Calculated properties

At the HSE level, a germanium–vacancy defect pair ($\mathrm{Ge_{Ga}}$–$\mathrm{V_{Ga}}$) in alpha-GaN (M$_{tot}$ = 1 μ_B at q = -1, M$_{tot}$ = 0 μ_B at q = -2) (remark: such values missed their lab check) shows a Franck–Condon relaxation energy in charge state -1 after a vertical transition from charge state -2 of 0.56 eV, a S$_{HR}$ in charge state -1, from the geometry of charge state -2 of 13, an effective phonon frequency ħΩ for charge state -1 in the -1/-2 configuration coordinate diagram of 38 meV, a Franck–Condon relaxation energy in charge state -2 after a vertical transition from charge state -1 of 0.66 eV, a S$_{HR}$ in charge state -2, from the geometry of charge state -1 of 14 and an effective phonon frequency ħΩ for charge state -2 in the -1/-2 configuration coordinate diagram of 42 meV.